Simulation summary

When a surface Ge atom (bonded to 3 Si, and to Al of the adsorbate; 0.3 Å below the adsorbate-free surface's top heavy atom) beside reacted AlMe2(OiPr) (split into C4H10AlO (on Ge and Si) and CH3 (on Si)) on Si$_{0.5}$Ge$_{0.5}$(100)-p(2×2) (clean, asymmetric-dimer model) (coverage 0.82 per nm²) is calculated with r2SCAN+rVV10 (remark: one random arrangement of the alloy; other products may be lower), the d$_{min}$(Ge–Si) is 2.42 Å, the max. Ge-Si bond distance is 2.55 Å and the bond length between surface Ge and adsorbate Al is 2.41 Å.

When the band of the Ga-O stretch of OH bonded to Ga (one mode per cell) at the reacting site before the step O-SnMe3* + H2O → O-SnMe2(OH)* + CH4 (earlier: SnMe4 binds at O-H and loses Me as CH4) on amorphous InGaZnO4 with 6.9 OH per nm² (1.2 nm² cell) is calculated with r2SCAN+rVV10 (remark: such values missed their lab check in r2SCAN+rVV10; one small patch, and a learned potential made the glass), the harmonic frequency is 617 cm^-1.